{"compound": "amorphous form of InGaZnO4", "system": "O atom (bonded to 2 In and 1 Ga; 2.80 Å from the defect) at an O vacancy holding one H (charge -1; as H on metal; the missing O was bonded to 2 Ga and 1 Zn; nearest metals In at 2.0 Å, In at 2.1 Å, In at 2.4 Å, Ga at 2.8 Å and Ga at 3.5 Å)", "method": "r2SCAN meta-GGA", "remark": "such values missed their lab check; a learned potential made the glass; it may ionize in a larger cell; metals trap two of the electrons, and in HSE06 such forms are almost never as stable as charge +1", "¹⁷O C_Q [MHz]": 5.73, "quadrupolar asymmetry parameter ηQ": 0.50}
{"compound": "amorphous oxide with a metal composition of In:Ga:Zn = 4:2:3", "system": "O atom (bonded to 1 Ga and 2 Zn; to 1 Ga and 3 Zn without the defect; 3.26 Å from the defect) at an O vacancy (charge +2; the missing O was bonded to 1 In, 1 Ga and 2 Zn; nearest metals Zn at 2.3 Å, Zn at 2.3 Å, Ga at 2.9 Å, Ga at 3.2 Å and In at 3.7 Å)", "method": "LAK on r²SCAN geometries", "remark": "such values missed their lab check; a learned potential made the glass; includes a lasting rearrangement of the glass", "¹⁷O C_Q [MHz]": 4.73}
{"compound": "amorphous indium gallium oxide with an atomic In:Ga ratio of 1:1", "system": "O atom (bonded to 2 In and 1 Ga at 1.86 to 2.14 Å), defect-free, quenched sample 1", "method": "r2SCAN meta-GGA", "remark": "such values missed their lab check; a learned potential made the glass", "¹⁷O C_Q [MHz]": 4.81, "quadrupolar asymmetry parameter ηQ": 0.39}
{"compound": "amorphous indium zinc oxide with an atomic In:Zn ratio of 2:1", "system": "O atom (neighbours In at 2.13 Å (which has 6 O), In at 2.16 Å (4 O), In at 2.20 Å (5 O), In at 2.57 Å (6 O); 2.88 Å from the defect) at an O vacancy holding one H (charge -1; as H on metal; the missing O was bonded to 3 In; nearest metals In at 2.0 Å, In at 2.0 Å, In at 2.2 Å, In at 3.3 Å and In at 3.8 Å)", "method": "r2SCAN meta-GGA", "remark": "such values missed their lab check; a learned potential made the glass; the structure isn't a minimum in HSE06; it may ionize in a larger cell; metals trap two of the electrons, and in HSE06 such forms are almost never as stable as charge +1; includes a lasting rearrangement of the glass", "¹⁷O C_Q [MHz]": 2.78, "quadrupolar asymmetry parameter ηQ": 0.77}
{"compound": "amorphous oxide with a metal composition of In:Ga:Zn = 3:1:2", "system": "O atom (bonded to 2 In and 1 Ga at 1.83 to 2.11 Å), defect-free, quenched sample 5", "method": "r²SCAN with semicore states", "remark": "such values missed their lab check; a learned potential made the glass", "¹⁷O C_Q [MHz]": 4.63}
{"compound": "amorphous oxide with a metal composition of In:Ga:Zn = 1:3:2", "system": "O atom (bonded to 1 In, 1 Ga and 1 Zn; 2.80 Å from the defect) at an O vacancy holding two H (charge +2; as one H on metal and a hydroxyl; the missing O was bonded to 2 In, 1 Ga and 1 Zn; nearest metals Ga at 1.7 Å, In at 2.2 Å, Zn at 2.6 Å, In at 2.7 Å and Ga at 3.7 Å)", "method": "LAK on r²SCAN geometries", "remark": "such values missed their lab check; a learned potential made the glass", "¹⁷O C_Q [MHz]": 5.19}